Crystal & Space group & Case & Theory & Remark & p-orbital spin population in the atom's PAW sphere [electrons] \\
\hline
α-quartz SiO2 & P3_221 & C_i center, charge +1, spin 1/2, about C1 symmetry, nucleus: O with 2 Si at 1.58 to 1.63 Å, 3.57 Å from the atom with the most spin & HSE06 & a lower, rearranged state exists & 0.022 \\
β-Si3N4 & - & nearest-neighbor Va_Si–O_i pair, charge -3, spin 1/2, about Cs symmetry, nucleus: O with 1 N at 1.33 Å, part of the defect and with the most spin & HSE06 & - & 0.510 \\